Computed values

PBEsol on HSE06 geometries gives the W–vacancy complex (W_Hf–V_O) in baddeleyite-type hafnium oxide (charge -1, spin 3/2, on the O site with 3 Hf at a mean 2.08 Å, about C1 symmetry, nucleus: Hf with 7 O at 2.05 to 2.25 Å, 3.31 Å from the atom with the most spin) a spin density integrated over the atom's Voronoi cell of 0.025 electrons.
r²SCAN on HSE06 geometries predicts that the Hf–Ti complex (Hf_Al–Ti_Al) in wurtzite aluminum nitride (charge 0, spin 1, about C1 symmetry, nucleus: Hf with 4 N at 2.02 to 2.09 Å, part of the defect, 2.91 Å from the atom with the most spin) has a spin density integrated over the atom's Voronoi cell of 0.277 electrons.
HSE06 hybrid DFT predicts that antisite Ga on the P sublattice in zinc-blende gallium phosphide (charge +1, spin 3/2, about Td symmetry, nucleus: P with 4 Ga at 2.34 to 2.37 Å, 3.88 Å from the atom with the most spin, mean of 12 alike) (remark: the ground state is unsure) has a spin density integrated over the atom's Voronoi cell of 0.058 electrons, an atomic s spin population ρs (PAW sphere) of 0.003 electrons, a p contribution to the site's PAW-sphere spin magnetisation of 0.032 electrons and a d contribution to the site's PAW-sphere spin magnetisation of 0.002 electrons.
HSE06 hybrid DFT predicts that Te on As's site next to a vacancy of Ga in zinc-blende GaAs (F-43m) (charge -1, spin 1/2, about Cs symmetry, nucleus: As with 4 Ga at 2.45 to 2.47 Å, 4.05 Å from the atom with the most spin) (remark: sensitive to the k-mesh) has a spin density integrated over the atom's Voronoi cell of 0.038 electrons, an atomic s spin population ρs (PAW sphere) of 0.001 electrons and a p contribution to the site's PAW-sphere spin magnetisation of 0.022 electrons.
HSE06 hybrid DFT predicts that the F–Ga complex (F_C–Ga_Si) in 4H-silicon carbide (4H polytype, charge +1, spin 1/2, on the hexagonal site of Si and the quasi-cubic site of C, about C1 symmetry, nucleus: Si with 3 C at 1.85 to 1.86 Å, with the most spin) (remark: this charge is never the stable one) has a spin density integrated over the atom's Voronoi cell of 0.400 electrons, an atomic s spin population ρs (PAW sphere) of 0.030 electrons, a p contribution to the site's PAW-sphere spin magnetisation of 0.167 electrons and a d contribution to the site's PAW-sphere spin magnetisation of 0.002 electrons.
DD-PBE0 on HSE06 geometries gives the Cl–Sc complex (Cl_O–Sc_Zr) in monoclinic zirconia (P2_1/c) (charge +1, spin 1/2, on the O site with 3 Zr at a mean 2.09 Å, about C1 symmetry, nucleus: Sc with 6 O at 2.01 to 2.30 Å and 1 Cl at 2.41 Å, part of the defect, 2.3 Å from the atom with the most spin) (remark: this charge is never the stable one) a spin density integrated over the atom's Voronoi cell of -0.006 electrons.
HSE06 hybrid DFT gives Mn on Al's site in α-Al2O3 (R-3c) (charge +1, spin 3/2, about C3 symmetry, nucleus: Mn with 6 O at 1.87 to 1.92 Å, part of the defect and with the most spin) a spin density integrated over the atom's Voronoi cell of 2.945 electrons, an atomic s spin population ρs (PAW sphere) of 0.016 electrons, a p contribution to the site's PAW-sphere spin magnetisation of 0.033 electrons and a d contribution to the site's PAW-sphere spin magnetisation of 2.907 electrons.
PBEsol on HSE06 geometries predicts that the F–Y complex (F_O–Y_Ti) in anatase (titanium dioxide) (charge +1, spin 1/2, about C2v symmetry, nucleus: Y with 5 O at 2.14 to 2.33 Å and 1 F at 2.22 Å, part of the defect, 2.33 Å from the atom with the most spin) (remark: a lower, rearranged state exists) has a spin density integrated over the atom's Voronoi cell of -0.001 electrons.